Crystal; Symmetry; System; Functional; Remark; Result
diffusion of the Si vacancy along the coincidence interface of tetragonal WSi2(110) with Ta-terminated WC-type TaN(0001); -; matched at 4:9 surface cells, rotated by 0.2°, TaN strained by 3.1% and 2.3%; RPBE; "the same calculation in r2SCAN missed its lab check; an idealized interface"; segregation energy relative to the same defect in bulk WSi₂ (negative = favourable) -1.17 eV
methyl-functionalized amorphous SiO₂ (model of SiOCH) with 2.8 Si-CH₃/nm² and 1.4 OH/nm²; -; reaction O-H* + Mo(NtBu)2(NMe2)2 → O-Mo(NtBu)(NHtBu)(NMe2)2* (Mo(NtBu)2(NMe2)2 = bis(tert-butylimido)bis(dimethylamido)molybdenum), A = 1.45 nm² per cell; ωB97M-V//r²SCAN+rVV10; "r2SCAN+rVV10 missed its lab check on barriers; one patch of a glass that a learned potential made; the slab may have a lower form"; "activation barrier relative to the adsorbed state 0.49 eV; apparent barrier (transition state vs. separated reactants) -0.62 eV"
aqueous [Ru(NH3)2(OH)(H2O)3]²⁺; -; octahedral, doublet; B3LYP-D4/C-PCM with 12 explicit outer waters; -; "avg. d(Ru–NH3) 2.084 Å; average Ru–OH bond length 1.963 Å; d_avg(Ru–OH₂) 2.115 Å; number of H-bonds donated to outer-shell waters 8; number of hydrogen bonds accepted from outer-sphere water molecules 4"
AlMo₃; #223; N at an interstitial site (Nᵢ); r²SCAN; -; "Ω_rel (supercell size: 216 sites) 11.2 Å³; distance from the point-defect atom to the closest molybdenum atom 1.89 Å; Bader net charge of the nitrogen atom forming the defect -1.55 e"
O-vacancy defect near the interface between Si₂N₂O and Si(001); -; within a-Si₂N₂O, 1.8 Å beyond interface 2, first shell of 2 Si; HSE06; "one site in one model; a lower state of another sort isn't counted; this method missed its lab check"; "+1/0 trap level above the valence band edge of amorphous Si₂N₂O 2.28 eV; (+1/0) charge transition level below the CBM of amorphous Si₂N₂O 2.73 eV"
the reaction Al(CH3)ClF* → Al(CH3)Cl* + F* on Al/Rh-terminated RhAl(110); -; -; r²SCAN+rVV10//rev-vdW-DF2; the same calculation in rev-vdW-DF2 missed its lab check; "activation energy from the adsorbed reactant 0.87 eV; saddle-point energy with respect to the gaseous reactant -1.28 eV"
amorphous Ga2O3; -; O atom (neighbours Ga at 1.85 Å (which has 5 O), Ga at 1.87 Å (4 O), Ga at 1.92 Å (5 O)), defect-free, quenched sample 3, 1 eV broadening, energy scale calibrated to ZnO's measured peak; r²SCAN with half a core hole; "not checked against measurements; a learned potential made the glass"; "absolute height of the 1st of 4 peaks in the oxygen K-edge absorption spectrum 1.13 Mb; O K-edge XAS peak cross-section (peak 2 of 4) 0.82 Mb; O K-edge XANES peak cross-section (peak 3 of 4) 0.75 Mb; peak absorption cross section σ_peak at the oxygen K edge (4th peak out of 4) 0.71 Mb"
Rh/Rh(111), single adatom at a B-type step with alternating Rh and Ag edge atoms; -; -; PBEsol; "the adatom is metastable, as it's lower once it enters or rearranges the surface; the added element's arrangement is assumed"; "distance to the closest Rh atom at the foot of the step 2.46 Å; Bader partial charge at the base of the step -0.02 e; Hirshfeld spin moment, absolute value, at the step's foot 0.00 μB"
amorphous InGaZnO4 (cooled at 270 K/ps); -; "In atom (bonded to 5 O; 3.32 Å from the defect) at an O vacancy holding one H (charge -1; as H on metal; the missing O was bonded to 2 In and 1 Ga; nearest metals Zn at 1.7 Å, In at 2.0 Å, In at 2.5 Å, Zn at 3.0 Å and Ga at 3.5 Å)"; r²SCAN; "not checked against measurements; a learned potential made the glass; it may ionize in a larger cell; metals trap two of the electrons, and in HSE06 such forms are almost never as stable as charge +1; without the cell's charged background, about 0.2 eV higher per unit of positive charge; with the core hole its sign may differ"; "In 1s binding energy shift in the initial-state approximation, relative to the In mean in the pristine film -0.01 eV; initial-state In 1s core-level shift (CLS) from the same atom's binding energy in the pristine structure 0.10 eV"
LuSi; #63; crystal structure from r2SCAN, cell edges c, a, b in order of increasing length; r²SCAN; -; average carrier speed at the Fermi level 5.91 ×10⁵ m/s
H₂O adsorbate on hydroxylated α-phase Al₂O₃(1-102) with surface densities of 4.1 nm⁻² terminal OH and 4.1 nm⁻² bridging OH; -; adsorbed as the whole molecule, 0.82 per square nanometre; RPBE-D3//r²SCAN+rVV10; not checked against measurements; adsorption energy (negative if bound) -1.69 eV
4H-SiC; P63mc; F on C's site next to N on C's site, 4H polytype, charge +1, spin 1/2, on the hexagonal site of C and the quasi-cubic site of C, about C1 symmetry; PBEsol on HSE06 geometries; this charge is never the stable one; "summed spin population Σρ(C) 0.28 electrons; summed spin population Σρ(F) 0.05 electrons; summed spin population Σρ(N) 0.00 electrons; summed spin population Σρ(Si) 0.67 electrons"
dissociation of adsorbed SiH₃F into adsorbed SiH₂F and H on Ir(211); -; -; harmonic transition-state theory on RPBE//rev-vdW-DF2; "it probably has a faster way to split; no saddle was found on the path; the reactant is unbound in this method, so this means little"; "lg(k_fwd/s⁻¹) at 200 °C 12.7; lg(k_fwd/s⁻¹) at 300 °C 12.8; lg(k_fwd/s⁻¹) at 400 °C 12.9"
gaseous Sn(nBu)Cl2; -; name: butyldichlorotin; PBE0-D3(BJ)//ωB97X-D3(BJ); not checked against measurements; "vertical ionization energy 8.31 eV; adiabatic IE 7.25 eV; electron affinity (vertical) 2.25 eV; adiabatic electron affinity (AEA) 2.97 eV; anion vertical detachment energy 3.33 eV"
non-crystalline In–Ga–Zn oxide with [In]:[Ga]:[Zn] = 1:1:4; -; "O atom (bonded to 2 Ga and 1 Zn; 2.77 Å from the defect) at an O vacancy (charge +2; the missing O was bonded to 1 Ga and 3 Zn; nearest metals Zn at 2.2 Å, Zn at 2.4 Å, Ga at 2.4 Å, Zn at 2.6 Å and Ga at 3.1 Å)"; r²SCAN; "such values missed their lab check; a learned potential made the glass"; "¹⁷O C_Q 4.98 MHz; quadrupole asymmetry parameter η 0.50"
Cl interstitial in 2:1:2 (In:Ga:Zn) amorphous In-Ga-Zn oxide; -; site where it relaxes to chloride at q = -1, with a Cl–Zn bond of 2.33 Å and a Cl–In bond of 2.78 Å, Fermi level at the CBM, referenced to ½Cl₂; HISS; "a learned potential made the glass; not checked against measurements; one site in one model"; defect formation energy, q = -1 -1.49 eV
the gas-phase dissociation HfF2Cl → HfF2 + Cl; -; -; PBE0-D3(BJ)//ωB97X-D3(BJ); "not checked against measurements; the spin-orbit correction may lower a closed shell slightly too much"; BDE(0 K) 5.24 eV
free-standing 2H-MoSe₂ monolayer with an adsorbed C atom; -; -; HSE06; "the same atoms are lower as another defect; not checked against measurements"; binding energy of the free neutral atom to the sheet (positive if bound) 2.33 eV
polar orthorhombic (Pca21) ZrO₂ with La on 3.12% of the cation sites and Nb on 3.12% of the cation sites; -; zero pressure, one Zr₃₀LaNbO₆₄ SQS; r²SCAN+rVV10; -; "average volume per cation 34.21 Å³; average anion off-centering along the polar direction, relative to the fluorite sites 0.284 Å"
SiCl₃OCH(CH₃)₂–TiSi₂(131) adsorption system (Strukturbericht C54 substrate, Si/Ti termination, Miller indices in the a < b < c setting); -; -; rev-vdW-DF2; -; "shortest O-Ti distance (adsorbate O, surface Ti) 2.26 Å; shortest Cl-Ti distance (adsorbate Cl, surface Ti) 2.85 Å; d_C–C of the adsorbed species 1.51 Å; internal C-O bond length of the adsorbate 1.51 Å; internal O-Si bond length of the adsorbate 1.65 Å; longest silicon-chlorine bond length in the adsorbate 2.08 Å"
uncharged aqueous species [VCl₅(H₂O)]; -; singlet octahedral complex; B3LYP-D4/C-PCM with no outer waters; -; "O-H bond distance (most positive H) 0.973 Å; zero-point vibrational energy (ZPVE) 83.3 kJ mol⁻¹; V coordination number 6"
isolated neutral Ba–Ta atom pair; -; most stable electronic state found, E = 0 for the dissociated atoms; scalar-relativistic r²SCAN; "not checked against measurements; lacks spin-orbit coupling, which matters here"; "energy relative to the separated atoms at R = 2 Å 3.037 eV; energy relative to the separated atoms at R = 2.2 Å 0.046 eV; energy relative to the separated atoms at R = 2.4 Å -1.186 eV; energy relative to the separated atoms at R = 2.6 Å -1.699 eV"
bixbyite In2O3; Ia-3; interstitial O next to interstitial O, in its lowest form at each charge; HSEsol; not checked against measurements; "relaxation volume in charge state -2 with the Fermi level at the valence band maximum 17.1 Å³; relaxation volume (charge state -2, electron reservoir at the CBM) 6.0 Å³; lower bound over defect orientations of the formation energy change per unit tensile biaxial strain in the (001) plane, charge -2, Fermi level at VBM -209 meV/%; biaxial strain coefficient of the defect formation energy ((001) plane, tensile positive), highest value over all orientations, charge state -2, Fermi energy at the valence-band edge -171 meV/%; strain derivative of the defect formation energy for uniaxial stress along [110] (tensile strain positive), charge state -2, E_F at the VBM, minimum over defect orientations -82 meV/%; strain coefficient of the formation energy (tension positive) for uniaxial loading along [110] with free lateral relaxation, most positive over orientations, charge -2, Fermi level at E_V -34 meV/%"
cubic BN; -; Cr-for-B substitution (CrB), most favourable atomic arrangement for each defect charge; DD-r²SCAN; not checked against measurements; "relaxation volume in charge state -1 with the Fermi level at the valence band maximum 11.9 Å³; relaxation volume (charge state -1, electron reservoir at the CBM) 11.3 Å³; lower bound over defect orientations of the formation energy change per unit tensile biaxial strain in the (001) plane, charge -1, Fermi level at VBM -542 meV/%; biaxial strain coefficient of the defect formation energy ((001) plane, tensile positive), highest value over all orientations, charge state -1, Fermi energy at the valence-band edge -450 meV/%; strain derivative of the defect formation energy for uniaxial stress along [110] (tensile strain positive), charge state -1, E_F at the VBM, minimum over defect orientations -273 meV/%; strain coefficient of the formation energy (tension positive) for uniaxial loading along [110] with free lateral relaxation, most positive over orientations, charge -1, Fermi level at E_V -227 meV/%"
c-Si; -; C–vacancy complex (CSi–VSi), Cs-symmetric defect, net charge -1; HSE06 at r²SCAN's lattice; -; average distance between the defect C and its 3 neighbouring Si atoms in a supercell of 64 lattice sites sampled at a single k-point 1.868 Å
surface step CoCl₂* + H* → CoCl* + HCl* on the Al/Co-terminated (110) face of CoAl; -; -; harmonic transition-state theory on RPBE//rev-vdW-DF2; the program warned about an electronic state; "log10 of the site-normalized forward rate constant in s⁻¹ at unit coverages, 200 °C -3.1; log10 of the site-normalized forward rate constant in s⁻¹ at unit coverages, 300 °C 0.0; log10 of the site-normalized forward rate constant in s⁻¹ at unit coverages, 400 °C 2.1; base-10 logarithm of the per-site reverse rate constant in s⁻¹ at 300 °C and unit coverages 5.3"
monoclinic HfO₂; -; La-for-Hf substitution (LaHf), in the q = -1 charge state; HSE06; -; "distance between La and its 4th closest O neighbour 2.38 Å; k_stretch(La–O) for the 4th nearest O 3.7 eV/Å²; La–O distance (5th to 6th nearest O atoms) 2.41 Å; bond-stretching force constant k between La and its 5th through 6th closest O atoms 3.3 eV/Å²; distance between La and its 7th closest O neighbour 2.42 Å; k_stretch(La–O) for the 7th nearest O 3.3 eV/Å²"
transition state of the gas-phase reaction CH3C(O)OH + Si(OH)(OSiH3)3 → H2O + Si(OSiH3)3(OC(O)(CH3)); -; "singlet path; second reactant: a molecular model of a lone silanol; surface modeled: silica"; ωB97X-D3(BJ); -; "length of the forming Si–O bond 1.82 Å; MBO of the forming Si–O bond 0.76"
the gas-phase ion-pair formation e⁻ + ZnCl2(SMe2) → ZnCl(SMe2)⁺ + Cl⁻ + e⁻; -; -; PBE0-D3(BJ)//ωB97X-D3(BJ); not checked against measurements; 0 K thermochemical limit for the reaction 6.98 eV
Mo(110)-(2×1) with 0.5 ML of O in threefold hollow sites; -; "C atom (in CH3O; bonded to 3 H and O) of the adsorbed product of the step MeOH → OMe* + H* (MeOH dissociates at a bond to H), adsorbed at an areal density of 0.89/nm²"; r²SCAN ΔSCF on r²SCAN+rVV10 geometries; the product may have lower forms; BE(C 1s) relative to the Fermi edge with single-line experimental calibration 285.97 eV
Cu/Cu via interface, fcc (111) on both sides, with 3 B atoms/nm² at the interface; -; bottom-up layer sequence, 0° between close-packed rows, leads aligned with one another; r²SCAN; an idealized interface; net Bader charge per unit area of the B -0.8 e/nm²
clean RuAl(110); -; "surface Ru atom (bonded to 6 Al and 4 Ru, and to W of the adsorbate; 0.4 Å below the adsorbate-free surface's top heavy atom) beside intact adsorbed WF6, adsorbed at an areal density of 1.00/nm²"; PBEsol ΔSCF on r²SCAN+rVV10 geometries; "its lab check passed, but had no case like this; partly dissociated, with a bond stretched by over 18%; its calibration, in a metal, may not carry over; at best metastable, as a reacted form is lower"; BE(Ru 3d5/2) relative to the Fermi edge with single-line experimental calibration 279.13 eV